Relaxed structures from a DFT study of these cases:
- HfCl4 adsorbed on a full inhibitor layer of benzoic acid (bound by PhCOOH → C7H5O2* + ½ H2; 5.4 per nm²) on bare Cu(111)
- the reaction [C7H5O2]* + HfCl4 → Cl* + [C7H5O2]HfCl3* at a full inhibitor layer of benzoic acid (bound by PhCOOH → C7H5O2* + ½ H2; 5.4 per nm²) on bare Cu(111)
- the reaction HfCl4 → HfCl3* + Cl* at a full inhibitor layer of benzoic acid (bound by PhCOOH → C7H5O2* + ½ H2; 5.4 per nm²) on bare Cu(111)
- HfCl4 adsorbed on a full inhibitor layer of benzoic acid (bound by PhCOOH → C7H5O2* + ½ H2; 5.4 per nm²), less one molecule per cell, on bare Cu(111)
- the reaction HfCl4 → HfCl3* + Cl* at a full inhibitor layer of benzoic acid (bound by PhCOOH → C7H5O2* + ½ H2; 5.4 per nm²), less one molecule per cell, on bare Cu(111)
- the reaction [C7H5O2]* + HfCl4 → Cl* + [C7H5O2]HfCl3* at a full inhibitor layer of benzoic acid (bound by PhCOOH → C7H5O2* + ½ H2; 5.4 per nm²), less one molecule per cell, on bare Cu(111)

They can include metastable forms and reference structures, such as a clean host or a free molecule. Learned potentials proposed many of the starting structures, and made any amorphous part.

A slab (C56Cl4Cu108H40HfO16), relaxed in r2SCAN+rVV10 with the first 54 atoms held:
225
Lattice="13.0813 0 0 -6.5407 11.3288 0 0 0 32.5" pbc="T T F"
Cu 2.907 0 6
Cu 7.267 0 6
Cu 11.628 0 6
Cu 0.727 1.259 6
Cu 5.087 1.259 6
Cu 9.448 1.259 6
Cu -1.454 2.518 6
Cu 2.907 2.518 6
Cu 7.267 2.518 6
Cu 0.727 3.776 6
Cu 5.087 3.776 6
Cu 9.448 3.776 6
Cu -1.454 5.035 6
Cu 2.907 5.035 6
Cu 7.267 5.035 6
Cu -3.634 6.294 6
Cu 0.727 6.294 6
Cu 5.087 6.294 6
Cu -1.454 7.553 6
Cu 2.907 7.553 6
Cu 7.267 7.553 6
Cu -3.634 8.811 6
Cu 0.727 8.811 6
Cu 5.087 8.811 6
Cu -5.814 10.07 6
Cu -1.453 10.07 6
Cu 2.907 10.07 6
Cu 1.454 0 8.056
Cu 5.814 0 8.056
Cu 10.174 0 8.056
Cu -0.727 1.259 8.056
Cu 3.634 1.259 8.056
Cu 7.994 1.259 8.056
Cu 1.454 2.518 8.056
Cu 5.814 2.518 8.056
Cu 10.174 2.518 8.056
Cu -0.727 3.776 8.056
Cu 3.634 3.776 8.056
Cu 7.994 3.776 8.056
Cu -2.907 5.035 8.056
Cu 1.454 5.035 8.056
Cu 5.814 5.035 8.056
Cu -0.727 6.294 8.056
Cu 3.634 6.294 8.056
Cu 7.994 6.294 8.056
Cu -2.907 7.553 8.056
Cu 1.454 7.553 8.056
Cu 5.814 7.553 8.056
Cu -5.087 8.811 8.056
Cu -0.727 8.811 8.056
Cu 3.634 8.811 8.056
Cu -2.907 10.07 8.056
Cu 1.454 10.07 8.056
Cu 5.814 10.07 8.056
Cu 2.157 1.222 10.095
Cu 6.547 1.235 10.109
Cu 10.891 1.262 10.108
Cu -0.021 2.499 10.15
Cu 4.357 2.507 10.082
Cu 8.697 2.51 10.062
Cu 6.515 3.744 10.11
Cu -2.168 3.764 10.099
Cu 2.169 3.763 10.086
Cu 0.004 5.008 10.123
Cu 4.357 5.025 10.136
Cu 8.721 5.034 10.085
Cu -2.183 6.279 10.145
Cu 2.177 6.274 10.069
Cu 6.527 6.29 10.112
Cu -0.001 7.528 10.127
Cu 4.389 7.52 10.12
Cu 8.725 7.521 10.091
Cu -2.206 8.785 10.107
Cu 2.167 8.801 10.096
Cu 6.534 8.812 10.123
Cu 4.35 10.036 10.082
Cu -4.375 10.052 10.118
Cu -2.195 11.286 10.108
Cu 2.145 11.309 10.104
Cu 6.499 11.309 10.095
Cu -0.004 10.054 10.152
Cu 9.378 1.278 12.05
Cu 9.43 3.756 12.045
Cu 2.953 7.537 12.044
Cu 0.667 1.21 12.125
Cu 5.072 1.222 12.06
Cu 2.901 2.465 12.053
Cu 7.267 2.527 12.143
Cu -1.418 5.024 12.134
Cu 2.908 5.034 12.106
Cu 7.267 5.014 12.063
Cu 0.765 6.264 12.139
Cu -1.455 7.538 12.142
Cu 7.258 7.542 12.102
Cu -3.689 8.772 12.123
Cu -1.477 10.022 12.145
Cu 2.865 10.072 12.089
Cu 7.216 10.101 12.137
Cu 4.999 11.32 12.102
Cu 11.556 2.505 12.242
Cu 0.751 3.669 12.157
Cu 5.048 3.714 12.163
Cu 9.442 6.217 12.187
Cu 0.804 8.761 12.168
Cu 5.089 8.766 12.166
Cu -3.599 11.306 12.164
Cu 5.128 6.241 12.262
Cu 0.668 11.327 12.265
O 8.213 8.246 13.848
O 3.855 10.848 13.804
O 0.631 0.078 13.893
O 1.99 5.605 13.872
O -1.461 8.744 13.859
O 7.566 2.483 14.079
O 1.205 3.523 14.117
O 4.779 3.764 14.104
O -1.32 5.007 14.069
O 2.857 0.083 14.161
O 11.237 2.825 14.212
O 5.416 5.914 14.236
O 9.131 6.232 14.187
O 0.755 8.652 14.169
O 4.912 8.904 14.159
O 6.885 0.351 14.254
C 1.69 0.168 14.617
C 1.603 4.617 14.6
C 8.555 7.262 14.609
C -0.413 8.74 14.612
C 4.25 9.887 14.566
C 7.167 1.483 14.747
C -1.63 3.966 14.72
C 5.088 4.807 14.758
H 9.527 0.572 15.784
H -2.757 9.07 15.824
H 7.132 9.2 15.788
H 12.455 0.537 15.913
H 2.412 6.781 15.95
C 3.894 9.981 15.995
C 1.501 0.366 16.071
H 8.148 3.531 16.137
C 1.621 4.797 16.062
H -1.145 6.19 16.125
C 8.257 7.401 16.052
C -0.645 8.839 16.067
C 7.06 1.69 16.22
H 4.059 2.785 16.179
C -1.739 4.135 16.194
C 5.02 4.7 16.241
H 0.849 2.844 16.448
H 3.596 0.287 16.496
H 4.689 8.056 16.453
C 7.537 8.503 16.509
C -1.947 9.003 16.538
C 3.261 11.122 16.483
C 0.215 0.509 16.594
H 10.725 2.126 16.55
H 9.228 5.576 16.587
C 2.061 5.999 16.612
H 5.963 6.576 16.6
H 1.431 8.735 16.583
H -0.611 11.244 16.588
C 7.654 2.819 16.787
C 4.43 3.575 16.822
C -1.434 5.371 16.769
C 2.605 0.382 16.921
C 1.187 3.766 16.895
C 4.231 8.945 16.861
C 6.394 0.78 17.037
C 10.957 3.076 17.009
C 8.709 6.445 16.96
C 0.423 8.814 16.964
C 5.489 5.723 17.058
C 3.009 11.247 17.839
C 7.318 8.669 17.868
C -2.184 9.114 17.898
C 0.037 0.631 17.963
C 2.05 6.165 17.988
C -1.504 5.537 18.14
H 9.056 0.805 18.213
C 7.611 3.014 18.159
C 4.296 3.495 18.194
C 3.99 9.078 18.221
H 6.75 9.517 18.217
C 2.42 0.491 18.291
C 1.172 3.942 18.265
C 8.513 6.631 18.319
C 0.179 8.928 18.323
H -3.196 9.24 18.255
H 12.119 0.731 18.365
C 6.339 0.988 18.408
C 10.873 3.249 18.384
C 5.355 5.635 18.437
H 2.407 7.091 18.417
H 3.813 2.633 18.633
H 8.074 3.892 18.588
H -1.257 6.496 18.575
C 3.39 10.232 18.712
C 1.138 0.607 18.814
C 1.601 5.143 18.812
C 7.829 7.749 18.775
C -1.122 9.071 18.792
H 0.814 3.149 18.906
H 4.284 8.281 18.894
H 5.82 0.277 19.038
H 3.28 0.469 18.95
C 6.957 2.096 18.972
H 10.557 2.425 19.014
C -1.893 4.476 18.951
C 4.754 4.525 19.007
H 8.9 5.906 19.023
H 1.016 8.934 19.012
H 5.722 6.434 19.066
H 7.676 7.896 19.84
H 3.21 10.34 19.777
H 0.994 0.685 19.887
H 1.597 5.279 19.888
H -1.311 9.166 19.856
H 6.911 2.258 20.044
H -1.946 4.605 20.027
H 4.637 4.461 20.084
Cl 3.165 7.435 21.42
Cl -0.538 6.813 21.699
Cl 0.794 10.348 21.754
Hf 1.198 8.164 22.369
Cl 1.389 8.057 24.658

A slab (C56Cl4Cu108H40HfO16), relaxed in r2SCAN+rVV10 with the first 54 atoms held:
225
Lattice="13.0813 0 0 -6.5407 11.3288 0 0 0 32.5" pbc="T T F"
Cu 2.907 0 6
Cu 7.267 0 6
Cu 11.628 0 6
Cu 0.727 1.259 6
Cu 5.087 1.259 6
Cu 9.448 1.259 6
Cu -1.454 2.518 6
Cu 2.907 2.518 6
Cu 7.267 2.518 6
Cu 0.727 3.776 6
Cu 5.087 3.776 6
Cu 9.448 3.776 6
Cu -1.454 5.035 6
Cu 2.907 5.035 6
Cu 7.267 5.035 6
Cu -3.634 6.294 6
Cu 0.727 6.294 6
Cu 5.087 6.294 6
Cu -1.454 7.553 6
Cu 2.907 7.553 6
Cu 7.267 7.553 6
Cu -3.634 8.811 6
Cu 0.727 8.811 6
Cu 5.087 8.811 6
Cu -5.814 10.07 6
Cu -1.453 10.07 6
Cu 2.907 10.07 6
Cu 1.454 0 8.056
Cu 5.814 0 8.056
Cu 10.174 0 8.056
Cu -0.727 1.259 8.056
Cu 3.634 1.259 8.056
Cu 7.994 1.259 8.056
Cu 1.454 2.518 8.056
Cu 5.814 2.518 8.056
Cu 10.174 2.518 8.056
Cu -0.727 3.776 8.056
Cu 3.634 3.776 8.056
Cu 7.994 3.776 8.056
Cu -2.907 5.035 8.056
Cu 1.454 5.035 8.056
Cu 5.814 5.035 8.056
Cu -0.727 6.294 8.056
Cu 3.634 6.294 8.056
Cu 7.994 6.294 8.056
Cu -2.907 7.553 8.056
Cu 1.454 7.553 8.056
Cu 5.814 7.553 8.056
Cu -5.087 8.811 8.056
Cu -0.727 8.811 8.056
Cu 3.634 8.811 8.056
Cu -2.907 10.07 8.056
Cu 1.454 10.07 8.056
Cu 5.814 10.07 8.056
Cu 2.159 1.226 10.092
Cu 6.547 1.241 10.105
Cu 10.893 1.265 10.107
Cu -0.02 2.504 10.147
Cu 4.358 2.509 10.08
Cu 8.699 2.515 10.059
Cu 6.515 3.749 10.107
Cu -2.167 3.769 10.096
Cu 2.17 3.767 10.084
Cu 0.006 5.013 10.122
Cu 4.356 5.029 10.131
Cu 8.722 5.038 10.084
Cu -2.183 6.284 10.143
Cu 2.177 6.278 10.069
Cu 6.529 6.295 10.108
Cu 0.001 7.53 10.129
Cu 4.39 7.525 10.119
Cu 8.725 7.526 10.09
Cu -2.205 8.788 10.106
Cu 2.168 8.805 10.095
Cu 6.534 8.818 10.125
Cu 4.351 10.04 10.081
Cu -4.374 10.056 10.119
Cu -0.004 10.058 10.15
Cu -2.193 11.29 10.107
Cu 2.145 11.314 10.102
Cu 6.501 11.312 10.093
Cu 9.38 1.285 12.046
Cu 2.901 2.471 12.049
Cu 9.433 3.764 12.042
Cu 2.953 7.545 12.042
Cu 0.668 1.218 12.117
Cu 5.075 1.228 12.059
Cu 7.27 2.536 12.137
Cu -1.417 5.031 12.13
Cu 2.912 5.039 12.104
Cu 7.267 5.023 12.061
Cu 0.769 6.27 12.143
Cu -1.452 7.543 12.141
Cu 7.258 7.552 12.098
Cu -3.688 8.777 12.123
Cu -1.477 10.027 12.142
Cu 2.866 10.08 12.087
Cu 7.217 10.108 12.139
Cu 5 11.326 12.099
Cu 11.558 2.512 12.241
Cu 0.75 3.674 12.154
Cu 5.048 3.721 12.158
Cu 9.441 6.225 12.186
Cu 5.129 6.25 12.25
Cu 0.805 8.771 12.169
Cu 5.087 8.773 12.172
Cu -3.597 11.315 12.163
Cu 7.21 0.009 12.26
O 8.226 8.259 13.849
O 3.854 10.857 13.806
O 0.634 0.069 13.889
O 1.966 5.628 13.868
O -1.463 8.758 13.857
O 7.56 2.503 14.076
O 1.196 3.542 14.121
O 4.772 3.775 14.101
O -1.33 5.019 14.065
O 2.858 0.098 14.163
O 11.229 2.837 14.213
O 5.418 5.923 14.221
O 9.127 6.239 14.192
O 0.753 8.68 14.173
O 4.898 8.909 14.174
O 6.867 0.375 14.251
C 1.69 0.176 14.614
C 1.584 4.64 14.6
C 8.556 7.272 14.61
C -0.417 8.764 14.612
C 4.241 9.897 14.572
C 7.151 1.506 14.743
C -1.641 3.98 14.717
C 5.081 4.821 14.749
H 9.51 0.592 15.761
H -2.767 9.083 15.812
H 7.135 9.219 15.772
H 12.446 0.556 15.888
H 2.379 6.816 15.941
C 3.88 10.005 16
C 1.491 0.389 16.064
H 8.132 3.554 16.133
C 1.601 4.827 16.061
H -1.164 6.21 16.113
C 8.249 7.415 16.05
C -0.655 8.869 16.065
C 7.035 1.718 16.214
H 4.044 2.811 16.18
C -1.757 4.155 16.19
C 5.004 4.727 16.231
H 3.583 0.318 16.507
H 0.839 2.871 16.455
H 4.675 8.087 16.49
C 7.531 8.524 16.499
C -1.961 9.025 16.53
C 3.241 11.151 16.471
C 0.201 0.533 16.576
H 10.706 2.148 16.551
H 9.202 5.585 16.599
C 2.03 6.035 16.606
H 5.942 6.607 16.575
H 1.42 8.785 16.591
H -0.647 11.278 16.58
C 7.632 2.846 16.782
C 4.41 3.607 16.818
C -1.456 5.394 16.759
C 2.588 0.413 16.923
C 1.171 3.797 16.898
C 4.212 8.981 16.882
C 6.36 0.814 17.029
C 10.936 3.1 17.006
C 5.467 5.758 17.04
C 8.688 6.46 16.964
C 0.408 8.857 16.967
C 2.977 11.291 17.824
C 0.011 0.662 17.943
C 7.306 8.698 17.856
C -2.205 9.14 17.888
C 2.016 6.207 17.981
C -1.53 5.566 18.13
H 9.019 0.851 18.184
C 7.583 3.044 18.153
C 4.268 3.541 18.19
C 3.961 9.129 18.238
H -3.219 9.258 18.24
H 6.743 9.552 18.198
C 2.392 0.531 18.291
H 12.09 0.761 18.337
C 1.15 3.981 18.267
C 8.483 6.653 18.321
C 0.157 8.974 18.325
C 6.299 1.025 18.4
C 10.844 3.279 18.38
C 5.323 5.684 18.419
H 2.368 7.137 18.406
H 3.784 2.683 18.635
H 8.048 3.92 18.583
H -1.286 6.527 18.563
C 3.354 10.287 18.712
C 1.106 0.646 18.803
C 1.569 5.188 18.809
C 7.806 7.778 18.77
C -1.147 9.108 18.787
H 0.795 3.19 18.912
C -1.924 4.508 18.943
H 4.251 8.342 18.923
H 5.772 0.319 19.029
H 3.247 0.516 18.958
C 6.92 2.132 18.965
H 10.525 2.458 19.012
C 4.721 4.578 18.995
H 8.857 5.926 19.031
H 5.683 6.491 19.042
H 0.991 8.991 19.018
H 7.65 7.932 19.833
H 3.164 10.407 19.774
H 0.954 0.729 19.874
H 1.559 5.33 19.885
H -1.342 9.206 19.85
H 6.872 2.294 20.037
H -1.983 4.643 20.019
H 4.595 4.525 20.072
Cl 3.125 7.453 21.422
Cl -0.581 6.849 21.676
Cl 0.764 10.381 21.768
Hf 1.157 8.19 22.365
Cl 1.335 8.058 24.655

A slab (C56Cu108H40O16), relaxed in r2SCAN+rVV10 with the first 54 atoms held:
220
Lattice="13.0813 0 0 -6.5407 11.3288 0 0 0 27.5" pbc="T T F"
Cu 2.907 0 6
Cu 7.267 0 6
Cu 11.628 0 6
Cu 0.727 1.259 6
Cu 5.087 1.259 6
Cu 9.448 1.259 6
Cu -1.454 2.518 6
Cu 2.907 2.518 6
Cu 7.267 2.518 6
Cu 0.727 3.776 6
Cu 5.087 3.776 6
Cu 9.448 3.776 6
Cu -1.454 5.035 6
Cu 2.907 5.035 6
Cu 7.267 5.035 6
Cu -3.634 6.294 6
Cu 0.727 6.294 6
Cu 5.087 6.294 6
Cu -1.454 7.553 6
Cu 2.907 7.553 6
Cu 7.267 7.553 6
Cu -3.634 8.811 6
Cu 0.727 8.811 6
Cu 5.087 8.811 6
Cu -5.814 10.07 6
Cu -1.453 10.07 6
Cu 2.907 10.07 6
Cu 1.454 0 8.055
Cu 5.814 0 8.055
Cu 10.174 0 8.055
Cu -0.727 1.259 8.055
Cu 3.634 1.259 8.055
Cu 7.994 1.259 8.055
Cu 1.454 2.518 8.055
Cu 5.814 2.518 8.055
Cu 10.174 2.518 8.055
Cu -0.727 3.776 8.055
Cu 3.634 3.776 8.055
Cu 7.994 3.776 8.055
Cu -2.907 5.035 8.055
Cu 1.454 5.035 8.055
Cu 5.814 5.035 8.055
Cu -0.727 6.294 8.055
Cu 3.634 6.294 8.055
Cu 7.994 6.294 8.055
Cu -2.907 7.553 8.055
Cu 1.454 7.553 8.055
Cu 5.814 7.553 8.055
Cu -5.087 8.811 8.055
Cu -0.727 8.811 8.055
Cu 3.634 8.811 8.055
Cu -2.907 10.07 8.055
Cu 1.454 10.07 8.055
Cu 5.814 10.07 8.055
Cu 2.157 1.224 10.094
Cu 6.547 1.238 10.107
Cu 10.893 1.264 10.11
Cu 4.357 2.507 10.081
Cu 8.699 2.513 10.06
Cu 6.515 3.748 10.108
Cu -2.167 3.767 10.098
Cu 2.169 3.765 10.087
Cu 0.007 5.011 10.122
Cu 4.356 5.027 10.132
Cu 8.722 5.037 10.086
Cu -2.183 6.283 10.145
Cu 2.177 6.278 10.07
Cu 6.529 6.294 10.108
Cu 0 7.531 10.132
Cu 4.389 7.524 10.122
Cu 8.725 7.524 10.091
Cu -2.205 8.787 10.109
Cu 2.166 8.804 10.099
Cu 6.532 8.816 10.128
Cu 4.35 10.038 10.085
Cu -4.375 10.055 10.12
Cu -2.194 11.287 10.109
Cu 2.145 11.311 10.105
Cu 6.5 11.311 10.095
Cu -0.02 2.503 10.15
Cu -0.004 10.057 10.155
Cu 9.381 1.283 12.049
Cu 9.432 3.762 12.043
Cu 2.951 7.543 12.046
Cu 0.666 1.216 12.122
Cu 5.074 1.226 12.06
Cu 2.9 2.469 12.052
Cu 7.269 2.534 12.134
Cu -1.417 5.028 12.127
Cu 2.91 5.037 12.103
Cu 7.267 5.021 12.062
Cu 0.766 6.27 12.142
Cu -1.453 7.544 12.148
Cu 7.258 7.548 12.101
Cu -3.687 8.776 12.124
Cu -1.477 10.026 12.149
Cu 2.866 10.076 12.094
Cu 7.216 10.106 12.141
Cu 5 11.323 12.105
Cu 11.557 2.51 12.246
Cu 0.751 3.673 12.162
Cu 5.048 3.717 12.158
Cu 5.128 6.247 12.248
Cu 9.443 6.223 12.19
Cu 0.802 8.768 12.177
Cu 5.087 8.769 12.182
Cu -3.598 11.312 12.165
Cu 7.211 0.006 12.265
O 8.221 8.257 13.842
O 3.855 10.848 13.809
O 0.631 0.078 13.892
O 1.981 5.619 13.864
O -1.47 8.763 13.872
O 7.575 2.503 14.066
O 1.202 3.538 14.13
O 4.773 3.77 14.098
O -1.318 5.02 14.056
O 2.856 0.102 14.162
O 11.233 2.841 14.218
O 5.43 5.915 14.211
O 9.132 6.242 14.194
O 0.747 8.681 14.178
O 4.899 8.903 14.187
O 6.875 0.378 14.253
C 1.689 0.186 14.616
C 1.598 4.636 14.603
C 8.559 7.276 14.61
C -0.421 8.771 14.623
C 4.247 9.895 14.583
C 7.165 1.51 14.74
C -1.633 3.985 14.716
C 5.088 4.816 14.743
H 9.541 0.612 15.75
H 7.146 9.232 15.765
H 12.45 0.578 15.897
H 2.406 6.819 15.92
H -2.761 9.113 15.85
C 8.259 7.429 16.05
C 3.892 10.02 16.013
C 1.494 0.404 16.066
H 8.145 3.569 16.113
C 1.62 4.834 16.063
H -1.145 6.226 16.085
C -0.647 8.885 16.079
C 7.055 1.731 16.209
H 4.054 2.814 16.191
C -1.743 4.174 16.187
C 5.016 4.729 16.225
H 3.587 0.326 16.502
H 0.858 2.884 16.482
H 4.675 8.103 16.53
C 7.545 8.541 16.494
C 3.262 11.176 16.469
C 0.206 0.556 16.582
H 10.717 2.172 16.573
H 9.214 5.602 16.607
C 2.056 6.046 16.595
H 5.949 6.613 16.55
H 1.431 8.786 16.584
C -1.946 9.05 16.559
H -0.621 11.29 16.589
C -1.436 5.418 16.742
C 7.648 2.865 16.768
C 4.424 3.613 16.821
C 2.595 0.428 16.921
C 1.19 3.815 16.913
C 4.217 9.005 16.909
C 6.384 0.829 17.032
C 10.95 3.129 17.017
C 5.48 5.766 17.025
C 8.701 6.479 16.969
C 0.425 8.866 16.971
C 9.537 0.005 17.819
C 0.022 0.693 17.949
C 7.324 8.723 17.851
C -2.175 9.163 17.921
C 2.042 6.235 17.967
C 7.599 3.073 18.137
C -1.506 5.606 18.11
H 9.045 0.903 18.166
C 4.288 3.555 18.195
H 6.763 9.58 18.189
C 2.403 0.553 18.289
H 12.103 0.798 18.345
C 1.17 4.016 18.28
C 8.5 6.68 18.325
C 0.19 8.975 18.333
C 3.962 9.171 18.263
H -3.185 9.287 18.283
C 6.325 1.05 18.401
C 10.867 3.323 18.39
C 5.344 5.701 18.405
H 2.393 7.17 18.379
H -1.258 6.571 18.529
H 3.805 2.701 18.647
H 8.061 3.954 18.561
C 3.36 10.338 18.72
C 1.119 0.678 18.805
C 1.59 5.229 18.808
C 7.825 7.808 18.768
C -1.108 9.114 18.81
H 0.814 3.231 18.933
C -1.898 4.558 18.937
H 5.801 0.346 19.034
H 3.26 0.538 18.952
C 6.941 2.164 18.957
H 10.55 2.508 19.032
C 4.746 4.598 18.991
H 8.878 5.958 19.037
H 5.706 6.512 19.02
H 4.242 8.389 18.959
H 1.023 8.967 19.024
H 7.671 7.968 19.831
H 3.163 10.471 19.779
H 0.971 0.767 19.876
H 1.575 5.388 19.881
H -1.288 9.194 19.877
H 6.89 2.337 20.026
H -1.951 4.705 20.011
H 4.626 4.551 20.068

A slab (C56Cl4Cu108H40HfO16), relaxed in r2SCAN+rVV10 with the first 54 atoms held:
225
Lattice="13.0813 0 0 -6.5407 11.3288 0 0 0 32.5" pbc="T T F"
Cu 2.907 0 6
Cu 7.267 0 6
Cu 11.628 0 6
Cu 0.727 1.259 6
Cu 5.087 1.259 6
Cu 9.448 1.259 6
Cu -1.454 2.518 6
Cu 2.907 2.518 6
Cu 7.267 2.518 6
Cu 0.727 3.776 6
Cu 5.087 3.776 6
Cu 9.448 3.776 6
Cu -1.454 5.035 6
Cu 2.907 5.035 6
Cu 7.267 5.035 6
Cu -3.634 6.294 6
Cu 0.727 6.294 6
Cu 5.087 6.294 6
Cu -1.454 7.553 6
Cu 2.907 7.553 6
Cu 7.267 7.553 6
Cu -3.634 8.811 6
Cu 0.727 8.811 6
Cu 5.087 8.811 6
Cu -5.814 10.07 6
Cu -1.453 10.07 6
Cu 2.907 10.07 6
Cu 1.454 0 8.056
Cu 5.814 0 8.056
Cu 10.174 0 8.056
Cu -0.727 1.259 8.056
Cu 3.634 1.259 8.056
Cu 7.994 1.259 8.056
Cu 1.454 2.518 8.056
Cu 5.814 2.518 8.056
Cu 10.174 2.518 8.056
Cu -0.727 3.776 8.056
Cu 3.634 3.776 8.056
Cu 7.994 3.776 8.056
Cu -2.907 5.035 8.056
Cu 1.454 5.035 8.056
Cu 5.814 5.035 8.056
Cu -0.727 6.294 8.056
Cu 3.634 6.294 8.056
Cu 7.994 6.294 8.056
Cu -2.907 7.553 8.056
Cu 1.454 7.553 8.056
Cu 5.814 7.553 8.056
Cu -5.087 8.811 8.056
Cu -0.727 8.811 8.056
Cu 3.634 8.811 8.056
Cu -2.907 10.07 8.056
Cu 1.454 10.07 8.056
Cu 5.814 10.07 8.056
Cu 6.543 1.247 10.09
Cu 10.876 1.26 10.12
Cu 4.332 2.503 10.091
Cu 8.703 2.508 10.095
Cu 2.151 3.748 10.127
Cu 6.544 3.765 10.095
Cu 10.91 3.758 10.1
Cu -0.014 4.976 10.127
Cu 4.346 5.017 10.108
Cu 8.703 5.041 10.103
Cu -2.178 6.245 10.113
Cu 2.171 6.28 10.068
Cu 6.531 6.271 10.118
Cu 4.337 7.527 10.085
Cu -4.351 7.552 10.112
Cu -0.007 7.55 10.088
Cu -2.217 8.793 10.092
Cu 2.155 8.798 10.144
Cu 6.53 8.801 10.065
Cu 0.013 10.052 10.111
Cu 4.354 10.068 10.06
Cu -2.196 11.317 10.072
Cu 2.178 11.317 10.124
Cu 6.536 11.322 10.134
Cu 2.169 1.252 10.154
Cu 0.001 2.478 10.181
Cu -4.361 10.046 10.151
Cu 0.645 6.283 12.027
Cu 5.083 1.21 12.055
Cu 7.261 2.525 12.135
Cu 5.079 3.781 12.072
Cu 9.445 3.79 12.053
Cu 2.905 5.036 12.088
Cu -3.628 6.301 12.116
Cu 5.083 6.307 12.134
Cu -1.465 7.558 12.063
Cu 7.259 7.557 12.069
Cu 5.049 8.793 12.061
Cu -1.463 10.038 12.056
Cu 7.237 10.021 12.12
Cu -3.582 11.309 12.131
Cu 0.693 11.29 12.136
Cu 5.048 11.319 12.092
Cu 9.376 1.293 12.161
Cu 2.942 2.528 12.206
Cu 11.587 2.5 12.155
Cu 0.734 3.69 12.242
Cu -1.469 5.028 12.217
Cu 7.289 5.045 12.19
Cu 2.9 7.582 12.171
Cu 2.909 10.038 12.15
Cu 0.738 1.17 12.266
Cu -3.605 8.797 12.288
Cu 0.692 8.807 12.264
O 5.894 2.935 13.744
Cl 1.86 6.181 13.865
O 8.547 1.929 14.031
O 9.344 6.309 14.024
O 3.132 0.048 14.068
O 7.21 0.135 14.076
O 11.431 2.629 14.074
O 3.173 3.139 14.118
O 0.982 0.688 14.191
O 0.977 3.467 14.239
O 7.166 4.718 14.163
O -1.386 4.854 14.181
Cl 4.078 11.129 14.234
O -3.569 8.524 14.309
O 0.306 8.703 14.305
Cl 6.652 9.111 14.327
Cl 4.912 6.482 14.427
C 7.872 1.047 14.648
C 6.382 3.822 14.552
C 2.052 0.245 14.698
C -1.435 3.706 14.705
C -3.756 7.351 14.736
C 2.117 3.427 14.758
Hf 4.279 8.791 15
O 2.329 8.705 15.249
C 1.03 8.55 15.29
H 4.926 1.901 15.715
C 5.997 3.738 15.969
H 3.368 5.555 15.969
H -1.557 8.553 16.004
C 7.852 1.037 16.132
H 9.917 5.166 16.052
C -4.487 11.262 16.149
H 11.185 1.539 16.206
C -1.273 3.584 16.18
C 2.248 3.74 16.225
C -4.021 7.102 16.183
H 0.077 10.641 16.161
H 13.004 0.043 16.311
H -2.361 11.066 16.259
C 5.274 2.635 16.431
H 8.964 2.848 16.383
H -0.586 5.595 16.441
H 6.919 5.6 16.488
C 0.475 8.227 16.621
H -5.034 8.943 16.578
C 2.912 4.881 16.674
C 9.462 5.882 16.716
C 7.157 0.015 16.774
H 1.117 2.044 16.826
C 11.503 2.379 16.808
C -0.901 8.319 16.835
O 4.39 10.009 16.84
C -3.287 11.058 16.822
C 8.467 2.03 16.888
C -0.845 4.671 16.943
C 6.402 4.729 16.863
O 4.763 7.871 16.927
C -5.694 11.217 16.851
C 8.389 8.011 16.994
C 1.697 2.881 17.164
H 2.381 7.817 17.501
C 4.561 8.969 17.55
C 1.325 7.929 17.685
C 5.035 2.489 17.784
C 2.996 5.15 18.031
H 4.484 1.635 18.145
C 9.287 5.609 18.062
C -1.404 8.147 18.115
C 11.574 2.278 18.191
C 6.145 4.576 18.215
C -3.289 10.878 18.199
C -5.692 11.023 18.223
C 0.582 11.267 18.155
C 8.404 1.972 18.273
C -0.779 4.564 18.321
C 8.15 7.707 18.329
H -2.468 8.223 18.283
H 3.513 6.044 18.353
C 1.854 3.109 18.523
H 9.653 4.678 18.469
H 0.054 10.454 18.638
H 11.313 1.343 18.671
C 5.487 3.448 18.678
H -2.351 10.742 18.723
H 6.453 11.005 18.767
C 7.75 0.923 18.908
H 8.863 2.754 18.864
H 6.482 5.33 18.912
H -0.445 5.407 18.907
C 8.635 6.526 18.876
H 7.607 8.411 18.946
C -4.486 10.877 18.903
C -1.126 3.374 18.95
C 2.485 4.26 18.965
C 0.82 7.76 18.964
C 4.454 9.005 19.011
H 3.505 10.927 19.009
H 1.437 2.4 19.227
C -0.547 7.886 19.181
H 5.326 7.066 19.268
C 3.873 10.115 19.625
H 5.299 3.325 19.74
H 1.494 7.528 19.781
C 4.886 7.917 19.771
H 8.482 6.31 19.929
H 7.706 0.89 19.992
H -1.073 3.297 20.032
H 2.586 4.462 20.027
H -4.482 10.743 19.979
H -0.954 7.761 20.179
C 3.734 10.139 21.003
C 4.753 7.952 21.151
H 3.273 10.994 21.484
H 5.093 7.115 21.749
C 4.179 9.062 21.766
H 4.071 9.085 22.844
